compound	symmetry	case	method	remark	result
trigonal NiKO₆I	P312	+2.4% uniaxial strain along [0001]	DFT (LDA)	doubtful	electron band mass 3.12 m_0
orthorhombic PbTlBr₃	Pnma	-	DFT (LDA)	doubtful: it includes the strain energy of another functional's geometry	E_form -1.07 eV/atom